[DFT (LDA)] In3BAs4 [Pm], Fe substituting for In (site 2 of 3), 16.7% Fe (remark: doubtful: the moment doesn't fit the electron count, so bands are partly filled on this k-mesh): net spin moment of the cell = 3.569 μB, largest spin moment on one atom = 2.800 μB
[r2SCAN+rVV10] WMoS2Te2 [P-6m2], P substituting for S, under -1.6% of biaxial strain in the (0001) plane (on the ordered crystal's own axes), 1 in 8 (remark: doubtful): net spin moment of the cell = 0.092 μB, largest spin moment on one atom = 0.011 μB
[DFT (r2SCAN)] ordered Mg₀.₈Zn₀.₂O [R-3m, rhombohedral], neutral Zn vacancy defect (Vac_Zn), 40-atom cell: net spin moment of the cell = 2 μB, largest spin moment on one atom = 0.218 μB
[r2SCAN0] Ge₂SiN₄ [I-42d, tetragonal], neutral N vacancy defect (Vac_N), 28-atom cell (remark: doubtful): net spin moment of the cell = 0.250 μB, largest spin moment on one atom = 0.062 μB
[DFT-PBE] B₃P₂Sb [P3m1, trigonal], neutral P vacancy defect (Vac_P) (site 1 of 2), 24-atom cell: net spin moment of the cell = 0.998 μB, largest spin moment on one atom = 0.314 μB
[DFT (r2SCAN)] HfSiC2 [R3m], Bi substituting for Hf, under +2.25% of biaxial strain in the (0001) plane (on the ordered crystal's own axes), 1 in 7 (remark: doubtful): net spin moment of the cell = 1 μB
[vdW-DF-cx] Li₄TiO₄ [Cmcm, orthorhombic], neutral Ti vacancy defect (Vac_Ti), 36-atom cell: net spin moment of the cell = 4 μB, largest spin moment on one atom = 0.877 μB
[DFT (r2SCAN)] B20 FeSi, Mn atom occupying a Fe lattice site (Mn_Fe), 6.25% Mn (remark: doubtful: the moment doesn't fit the electron count, so bands are partly filled on this k-mesh): net spin moment of the cell = 17.56 μB, largest spin moment on one atom = 2.652 μB